ordered Hf<sub>0.25</sub>Zr<sub>0.25</sub>Ti<sub>0.5</sub>O<sub>2</sub> [Pm] was studied in optB88-vdW (remark: doubtful: it includes the strain energy of another functional's geometry), where its mixing enthalpy with respect to Pmn21 ZrTiO<sub>4</sub> and Pmn21 HfTiO<sub>4</sub> equals 0.657 meV atom⁻¹.